First-principles data

Task: estimate the HSE06 result for triclinic K13Ga19S32 [P1].
Answer: computed VBM–CBM gap 3.4 eV

Task: estimate the r2SCAN result for La2SiO5 [C2/c].
Answer: magnetic moment per atom 0.0 μB/atom

Task: estimate the SCAN result for monoclinic NaTaW3O12 [C2/c].
Answer: calculated density 5.77 g/cm^3

Task: estimate the r2SCAN+D4 result for PtTe4 [P4/nbm].
Answer: calculated density 8.39 g/cm^3, ΔE vs. competing phases 450 meV/atom and electronic density of states at the Fermi level N(E_F) 0.75 per eV per atom